Simulation summary

formula; space group; system; method; remark; result; experiment
FeCs3Se4; I4/mmm, #139; -; DFT (PBEsol); not the ground state; volume per atom 38.4 A^3/atom; -
CdAg2SiSe4; I-42m, #121; -; r2SCAN meta-GGA; -; lowest q = 0 optical phonon frequency ν_opt (minus sign if imaginary) 27.13 cm⁻¹; -
Ti5SSe5Te4; P3m1; on the lattice of Hf5SSe5Te4; vdW-DF-C09; -; computed electronic band gap 0.00 eV; -
HfZrS4; P-3m1; -; PET-OMat-S+D3(BJ) (machine-learned potential); -; volume per atom 21.7 A^3/atom; -
ordered GaTe0.25Se0.75; P6_3mc, #186; uniaxially strained by +1.5% along [1-100], zero transverse strain; rev-vdW-DF2; doubtful: the gap is so narrow that the bands may be inverted; directionally averaged hole effective mass (harmonic mean) 0.107 mₑ; -
Pb4Sb6S13; P1; at 0.5 GPa; HSE06 hybrid DFT; -; computed electronic band gap 1.54 eV; -
RhMn4Nb5; P4/mmm, #123; -; r2SCAN meta-GGA; -; density of states within about 0.2 eV of the Fermi energy 0.654 states/eV per atom; -
ZrLuNO2; Imma, #74; -; B1WC; -; computed electronic band gap 1.55 eV; -
CaIrAl4Si2; P4/mmm; +3.6% shear strain between [100] and [001]; SOGGA; -; computed electronic band gap 0.00 eV; -
ordered Zr0.5Ti0.5Co; Fm-3m, #225; -1.6% (111) biaxial strain; PET-OMat-S (machine-learned potential); -; volume per atom 14.6 A^3/atom; -
PtSrBr6; R-3m, #166; -; TASK; -; computed electronic band gap 1.51 eV; -
LiBiO3; R3c; on the lattice of LiNbO3; DFT-LDA; -; computed electronic band gap 1.08 eV; unstrained LiBiO3 (Pccn): optical gap 1.8 eV (diffuse reflectance)